When water attack on the Si-H bond of the SiH2(GeH3)-H cluster (model for SiGe), aided by H3PO4, in aqueous solution (3 additional explicit water molecules, 1 M etchant, direct pathway without adduct formation) is calculated with ωB97M-V/C-PCM//B3LYP-D4 (remark: this method missed its lab check), the ΔG‡ at 25 °C (maximum rise in G from the reactants or any prior minimum) is 146.8 kJ/mol and the log10(k_Eyring/s⁻¹) per bond at 25 °C with 1 mol/L etchant is -12.9.

We ran LC-ωPBE-D3(BJ)/SMD//B3LYP-D4 on the hydrolysis of the Si–C bond of Si(OH)3-CH3 (a low-k organosilicate cluster model) in aqueous solution (direct reaction in pure water with 4 more waters included explicitly, no intermediate adduct) (remark: this method missed its lab check) and found that its ΔG‡ at 25 °C (maximum rise in G from the reactants or any prior minimum) is 212.0 kJ/mol and its log10 of the per-bond transition state theory rate in s⁻¹ at 25 °C in pure H2O is -24.4.

When W-N cleavage by aqueous HF2⁻ etchant on surface-oxidized W nitride (surface cluster model WO2(OH)-NHWO2OH) (3 addl. explicit H2O, 1 M etchant, alt. path (not lowest found), ligand association at the metal first) is calculated with ωB97M-V/SMD//B3LYP-D4 (remark: this method missed its lab check; the metal has fewer neighbors than in many solids, so may react far more easily than its film; the metal may hold too few waters; ωB97M-V's barriers on metals are below measured ones; forms with a further bridge, which can be much lower, were left out), the ΔG‡ at 25 °C (maximum rise in G from the reactants or any prior minimum) is 39.7 kJ/mol.

We ran PBE0-D3(BJ)/SMD//B3LYP-D4 on aqueous hydrolysis of the silicon–nitrogen bond by H2O in silicon nitride modeled as the SiF3-N(SiH3)2 cluster (6 additional explicit water molecules, pure water, associative pathway, not the lowest one found) (remark: this method missed its lab check; ωB97M-V's Si-N barriers are far below those from measured etch rates) and found that its ΔG‡ at 25 °C (maximum rise in G from the reactants or any prior minimum) is 41.3 kJ/mol.

When F⁻ attack on the Si-Si bond of SiH3-SiH3 in aqueous solution (silicon cluster model) (6 additional explicit water molecules, 1 M etchant, associative mechanism) is calculated with PBE0-D3(BJ)/SMD//B3LYP-D4 (remark: this method missed its lab check; rough, as its top isn't a saddle), the ΔG‡ at 25 °C (maximum rise in G from the reactants or any prior minimum) is 93.3 kJ/mol and the log10(k_Eyring/s⁻¹) per bond at 25 °C with 1 mol/L etchant is -3.5.

We ran ωB97M-V/C-PCM//B3LYP-D4 on H2O2/NH3 oxidation of the Ge-Ge bond in Ge(GeH3)2(OH)-GeH3, a cluster model of germanium, in water (3 further explicit H2O molecules, [etchant] 1 M, preassociated, alternative path, one-step oxidation pathway) (remark: this method missed its lab check; ωB97M-V's barriers for Ge and SiGe are far above those from measured etch rates) and found that its ΔG‡ at 25 °C (maximum rise in G from the reactants or any prior minimum) is 110.9 kJ/mol.

We ran r2SCAN-D4/SMD//B3LYP-D4 on the aqueous cleavage of the Si-O bond of Si(CH3)2-O in the ring Si(CH3)2O(SiH2O)3 (a cluster model of a low-k organosilicate) by acid hydrolysis with H3O⁺ (3 additional explicit water molecules, 1 M etchant, associative mechanism) (remark: this method missed its lab check; probably too high, as the hydronium must stay beside the bond) and found that its ΔG‡ at 25 °C (maximum rise in G from the reactants or any prior minimum) is 105.3 kJ/mol and its log10(k_Eyring/s⁻¹) per bond at 25 °C with 1 mol/L etchant is -5.7.

When Si-O scission by HF(aq) in SiF3-OZr(OH)3 (Zr silicate cluster) (3 additional explicit water molecules, 1 M etchant, associative mechanism) is calculated with r2SCAN-D4/SMD//B3LYP-D4 (remark: this method missed its lab check; the metal has fewer neighbors than in many solids, so may react far more easily than its film; the metal may hold too few waters; forms with a further bridge, which can be much lower, were left out), the ΔG‡ at 25 °C (maximum rise in G from the reactants or any prior minimum) is 33.1 kJ/mol and the log10(k_Eyring/s⁻¹) per bond at 25 °C with 1 mol/L etchant is 7.0.

We ran PBE0-D3(BJ)/SMD//B3LYP-D4 on the aqueous cleavage of the Sn-O bond of Sn(CH3)2(OH)-OSn(OH)2CH3 (a cluster model of a tin-oxo resist) by acid hydrolysis with H3O⁺ (with 3 extra water molecules treated explicitly, 1 mol L⁻¹ etchant, via hydrolysis) (remark: this method missed its lab check; rough, as its top isn't a saddle; the metal has fewer neighbors than in many solids, so may react far more easily than its film; the metal may hold too few waters; ωB97M-V's barriers on metals are below measured ones; forms with a further bridge, which can be much lower, were left out) and found that its ΔG‡ at 25 °C (maximum rise in G from the reactants or any prior minimum) is 35.1 kJ/mol and its log10(k_Eyring/s⁻¹) per bond at 25 °C with 1 mol/L etchant is 6.6.

We ran PBE0-D3(BJ)/SMD//B3LYP-D4 on the aqueous oxidation of the Si-Si bond of Si(OH)3-SiH2F (a cluster model of silicon) by peracetic acid (3 further explicit waters, etchant at 1 mol/L, multistep oxidation) (remark: this method missed its lab check; a lower path may exist) and found that its ΔG‡ at 25 °C (maximum rise in G from the reactants or any prior minimum) is 47.6 kJ/mol and its log10(k_Eyring/s⁻¹) per bond at 25 °C with 1 mol/L etchant is 4.5.

We ran DLPNO-CCSD(T)/CBS//B3LYP-D4 plus ωB97M-V/SMD solvation on cleavage of the Si–C bond in Si(OH)3-CH3, a molecular model of low-k organosilicate glass, by aqueous HF (2 further explicit waters, etchant at 1 mol/L, a second alternative to the lowest path found, dissociative path) (remark: this method missed its lab check; rough, as a constrained structure stands in for a saddle) and found that its ΔG‡ at 25 °C (maximum rise in G from the reactants or any prior minimum) is 204.1 kJ/mol.

We ran ωB97M-V/SMD//B3LYP-D4 on Sc–O bond cleavage in Sc(OH)F(H2O)-OSc(OH)2(H2O) (a cluster model of Sc2O3) by HF2⁻ in aqueous solution (3 addl. explicit H2O, 1 M etchant, alt. path (not lowest found), ligand association at the metal first) (remark: this method missed its lab check; the metal has fewer neighbors than in many solids, so may react far more easily than its film; the metal may hold too few waters; ωB97M-V's barriers on metals are below measured ones; forms with a further bridge, which can be much lower, were left out) and found that its ΔG‡ at 25 °C (maximum rise in G from the reactants or any prior minimum) is 53.5 kJ/mol.

We ran PBE0-D3(BJ)/SMD//B3LYP-D4 on water-induced Si–O bond rupture facilitated by aqueous H3PO4 in the organosilicate low-k model compound Si(CH3)2(OH)-OH (3 additional explicit water molecules, 1 M etchant, direct pathway without adduct formation) (remark: this method missed its lab check) and found that its ΔG‡ at 25 °C (maximum rise in G from the reactants or any prior minimum) is 87.2 kJ/mol and its log10(k_Eyring/s⁻¹) per bond at 25 °C with 1 mol/L etchant is -2.5.

We ran ωB97M-V/C-PCM//B3LYP-D4 on the Si–C bond-breaking reaction of Si(OH)2F-CH2SiH3 (a cluster modeling SiC or SiCO) with NH2O⁻ in water (3 further explicit waters, etchant at 1 mol/L, a second alternative to the lowest path found, direct path with no adduct) (remark: this method missed its lab check) and found that its ΔG‡ at 25 °C (maximum rise in G from the reactants or any prior minimum) is 149.6 kJ/mol.

We ran ωB97M-V/C-PCM//B3LYP-D4 on the reaction in which H2O2 oxidises the Ge–Ge bond of the germanium model fragment GeH2(GeH3)-GeH3 in an aqueous medium (+4 explicit H2O, 1 M etchant, 1-step oxidation) (remark: this method missed its lab check; ωB97M-V's barriers for Ge and SiGe are far above those from measured etch rates) and found that its ΔG‡ at 25 °C (maximum rise in G from the reactants or any prior minimum) is 168.3 kJ/mol and its log10(k_Eyring/s⁻¹) per bond at 25 °C with 1 mol/L etchant is -16.7.

When the oxidation of the silicon model compound SiH(SiH3)(OH)–H at the Si–H bond with AcOOH in water (3 more waters included explicitly, 1 mol dm⁻³ etchant, oxidation proceeds stepwise) is calculated with ωB97M-V/SMD//B3LYP-D4 (remark: this method missed its lab check), the ΔG‡ at 25 °C (maximum rise in G from the reactants or any prior minimum) is 98.2 kJ/mol, the log10(k_Eyring/s⁻¹) per bond at 25 °C with 1 mol/L etchant is -4.4 and the log10 k_Eyring (second order, per bond, k in L mol⁻¹ s⁻¹, dilute limit, 25 °C) is -4.4.